Simulation summary

Q: What does MACE-MPA-0 (machine-learned potential) give for TaSiC2 in Pm (-1% (001) biaxial strain)?
A: The energy relative to the unstrained cell is 2.364 meV/atom and the mean in-plane stress, positive in tension is -3.090 GPa.

Task: estimate the MACE-MPA-0+D3(BJ) (machine-learned potential) result for NaCrO2 in C2/m (+3.38% shear deformation between [010] and [001]).
Answer: energy relative to the unstrained cell 2.345 meV/atom and shear stress 2.084 GPa

Q: What does PET-OMat-S (machine-learned potential) give for CoAg2Cu in Pmm2 (+3% (001) biaxial strain)?
A: The energy relative to the unstrained cell is 11.47 meV/atom and the mean in-plane stress, positive in tension is 4.010 GPa.

Task: estimate the GGA-PBEsol result for Al3GaN4 in Pm-3m (+0.75% biaxial strain in the (001) plane).
Answer: energy relative to the unstrained cell 1.276 meV/atom and mean in-plane stress, positive in tension 3.249 GPa

Q: What does Stillinger-Weber (force field) give for Hg2SSe in P3m1 (-3.6% biaxial strain in the (0001) plane)?
A: The energy relative to the unstrained cell is 21.91 meV/atom and the mean in-plane stress, positive in tension is -3.753 GPa.

Q: What does SevenNet-l3i5 (machine-learned potential) give for ZrVP in Pnma (-1% (100) biaxial strain)?
A: The energy relative to the unstrained cell is 2.542 meV/atom and the mean in-plane stress, positive in tension is -2.660 GPa.

Task: estimate the GGA-PBEsol result for Hf2ZrNb2N5 in Immm (+1.5% biaxial strain in the (001) plane).
Answer: energy relative to the unstrained cell 8.068 meV/atom and mean in-plane stress, positive in tension 7.605 GPa

Task: estimate the Stillinger-Weber (force field) result for ordered ZnS0.5Se0.5 in P3m1 (-3.6% (0001) biaxial strain).
Answer: energy relative to the unstrained cell 27.66 meV/atom and mean in-plane stress, positive in tension -6.658 GPa

Q: What does PET-OMat-S (machine-learned potential) give for InGaAlSb3 in P3m1 (+1.5% (0001) biaxial strain, out-of-plane dimension fixed)?
A: The energy relative to the unstrained cell is 4.576 meV/atom and the mean in-plane stress, positive in tension is 1.468 GPa.

Task: estimate the Vashishta (force field) result for InP (+2% (001) biaxial strain).
Answer: energy relative to the unstrained cell 5.757 meV/atom and mean in-plane stress, positive in tension 1.790 GPa

Task: estimate the LDA result for a sheet of Sn2SiGeSe8 (+2.4% biaxial strain in its plane).
Answer: energy relative to the unstrained cell 13.23 meV/atom and mean in-plane stress, positive in tension 2.178 N/m

Task: estimate the SevenNet-l3i5 (machine-learned potential) result for InGa2AlO6 in Cm (-1.5% biaxial strain in the (010) plane).
Answer: energy relative to the unstrained cell 4.868 meV/atom and mean in-plane stress, positive in tension -4.542 GPa

Task: estimate the MACE-MPA-0 (machine-learned potential) result for Fe3AlH in Pm-3m (ε_[110] = -2.4%, uniaxial).
Answer: energy relative to the unstrained cell 4.742 meV/atom and uniaxial stress, positive in tension -6.690 GPa

Q: What does GGA-PBEsol give for ordered Zr0.5Ti0.5O2 in I-4m2 (+0.8% (001) biaxial strain)?
A: The energy relative to the unstrained cell is 1.383 meV/atom and the mean in-plane stress, positive in tension is 2.123 GPa.

Task: estimate the GFN1-xTB (tight binding) result for ordered WS1.5Se0.5 in P3m1 (+1% (0001) biaxial strain).
Answer: energy relative to the unstrained cell 2.446 meV/atom and mean in-plane stress, positive in tension 2.209 GPa

Task: estimate the PET-OMAD-S+D3(BJ) (machine-learned potential) result for ordered CuIn0.5Al0.5O2 in P-3m1 (+1% (10-10) biaxial strain).
Answer: energy relative to the unstrained cell 2.407 meV/atom and mean in-plane stress, positive in tension 3.339 GPa

Task: estimate the PET-OMAD-S (machine-learned potential) result for Hf3TaTi2N6 in C2/m (-4.5% biaxial strain in the (001) plane, other dimensions held).
Answer: energy relative to the unstrained cell 102.9 meV/atom and mean in-plane stress, positive in tension -38.48 GPa

Task: estimate the MACE-MPA-0 (machine-learned potential) result for Fe3Pt2Ni3 in P4mm (ε_[110] = -1.5%, uniaxial).
Answer: energy relative to the unstrained cell 2.323 meV/atom and uniaxial stress, positive in tension -4.021 GPa

Q: What does PET-OMAD-S (machine-learned potential) give for TiSiC2 in P3m1 (-1.2% (0001) biaxial strain)?
A: The energy relative to the unstrained cell is 3.298 meV/atom and the mean in-plane stress, positive in tension is -3.813 GPa.

Task: estimate the GGA-PBE result for ScGaAl2O6 in R3 (+4.5% (0001) biaxial strain).
Answer: energy relative to the unstrained cell 50.54 meV/atom and mean in-plane stress, positive in tension 17.48 GPa

Q: What does GGA-PBE give for WMn3Co4P4 in Pm (+2.25% (100) biaxial strain) (remark: doubtful)?
A: The energy relative to the unstrained cell is 12.24 meV/atom.

Q: What does MEAM (force field) give for MnFeNi6 in P4/mmm (-2.4% (001) biaxial strain)?
A: The energy relative to the unstrained cell is 10.84 meV/atom and the mean in-plane stress, positive in tension is -6.691 GPa.

Q: What does GGA-PBEsol give for GaSb (+1.5% (110) biaxial strain)?
A: The energy relative to the unstrained cell is 4.247 meV/atom and the mean in-plane stress, positive in tension is 1.533 GPa.

Q: What does PET-OMat-S (machine-learned potential) give for GaN (+3.6% (11-20) biaxial strain, out-of-plane dimension fixed)?
A: The energy relative to the unstrained cell is 36.70 meV/atom and the mean in-plane stress, positive in tension is 12.69 GPa.

Task: estimate the GGA-PBEsol result for SiGeN2O in P21 (+2% (100) biaxial strain).
Answer: energy relative to the unstrained cell 6.931 meV/atom and mean in-plane stress, positive in tension 4.473 GPa

Q: What does GGA-PBE give for CuPt-ordered In2PAs in R3m (-2% biaxial strain in the (0001) plane)?
A: The energy relative to the unstrained cell is 8.358 meV/atom and the mean in-plane stress, positive in tension is -2.451 GPa.

Q: What does r2SCAN+D3(BJ) give for SrSbSe2F in P4/nmm (-1.2% (001) biaxial strain)?
A: The energy relative to the unstrained cell is 2.530 meV/atom and the mean in-plane stress, positive in tension is -1.508 GPa.

Task: estimate the SevenNet-0 (machine-learned potential) result for ordered Ta0.8Nb0.2C in R-3m (ε = -3% along [0001], all other strain components zero).
Answer: energy relative to the unstrained cell 13.92 meV/atom and uniaxial stress, positive in tension -13.39 GPa

Task: estimate the LDA result for GeSi3O8 in C2 (+1% biaxial strain in the (100) plane).
Answer: energy relative to the unstrained cell 0.199 meV/atom and mean in-plane stress, positive in tension 0.403 GPa

Task: estimate the PET-OMat-S (machine-learned potential) result for ZrNb5CN5 in P3m1 (ε_[11-20] = +3%, uniaxial).
Answer: energy relative to the unstrained cell 12.11 meV/atom and uniaxial stress, positive in tension 11.71 GPa

Q: What does EAM (force field) give for Fe2Pt3PdNi2 in Pmm2 (-2.4% uniaxial strain along [001])?
A: The energy relative to the unstrained cell is 1.248 meV/atom and the uniaxial stress, positive in tension is -1.180 GPa.

Task: estimate the MACE-MPA-0 (machine-learned potential) result for ZnCd3O4 in P-43m (+1.5% uniaxial strain along [001]).
Answer: energy relative to the unstrained cell 0.329 meV/atom and uniaxial stress, positive in tension 0.463 GPa